Simulation summary

Q: What does DFT (LDA) give for Mg₆InSn in No. 123?
A: The average DOS within approximately ±0.2 eV of the Fermi level is 0.418 states/eV per atom.

Task: estimate the DFT-HSE06 result for CdZnP₄ in No. 22.
Answer: calculated band-gap energy 1.56 eV

Task: estimate the DFT-r2SCAN result for SnGeS₃Se in No. 1 (remark: doubtful).
Answer: directionally averaged hole effective mass (harmonic mean) 1.020 m0

Q: What does DFT-PBEsol give for Ti₅Nb in No. 25 ((001)-plane biaxial strain: -1%)?
A: The average DOS within approximately ±0.2 eV of the Fermi level is 1.182 states/eV per atom, the E(ε) − E(0) is 3.148 meV/atom and the mean in-plane stress (negative in compression) is -2.413 GPa.

Q: What does DFT (LDA) give for ZrVTa2Si2 in Amm2 (at 6 GPa)?
A: The average DOS within approximately ±0.2 eV of the Fermi level is 0.693 states/eV per atom.

Q: What does DFT-PBE give for InGaAl₂N₄ in No. 8 ((001)-plane biaxial strain: -1.6%)?
A: The V/N is 11.9 Å3/atom.

Q: What does PBE0@PBE give for a sheet of WMoS3Se (+1.6% uniaxial strain in its plane, at right angles to a shortest lattice vector, other dimensions held)?
A: The calculated band-gap energy is 2.72 eV.

Q: What does PET-OMat-S (machine-learned potential) give for Mn₃Co₃AsP₂ in No. 189 (shear strain of +6.75% between the [1-100] and [11-20] directions)?
A: The E(ε) − E(0) is 13.88 meV/atom and the tangential stress is 5.523 GPa.

Task: estimate the DFT-PBEsol result for Li₂FeO₃ in No. 12 ((001)-plane biaxial strain: +1%).
Answer: net spin moment 0.33 Bohr magnetons per atom

Task: estimate the DFT-PBE result for Cd₂SSe in No. 8.
Answer: relative energy vs. the Cm ordering with 44% heteroatomic pairs 1.245 meV/atom

Q: What does DFT-r2SCAN give for YAl₂N₃ in No. 11 (using the YSc₂N₃ cell parameters)?
A: The average nearest-neighbor distance is 1.934 angstrom and the average distance from the Al site to its 6 nearest neighbors is 2.195 angstrom.

Q: What does DFT-PBEsol give for Al₅NP₃As in No. 44?
A: The enthalpy of formation is -0.57 eV atom⁻¹.